Simulation summary

- CdSnSbP (Cc, no. 9): DFT-HSE06 volume 29.8 Å³/atom
- TaZnAl (Amm2): DFT-r2SCAN volume 14.9 Å³/atom
- Ta₇W₅ (P4/mmm, no. 123): DFT-r2SCAN volume 17.0 Å³/atom
- YPd2Al3 (P6/mmm): DFT-r2SCAN volume 17.4 Å³/atom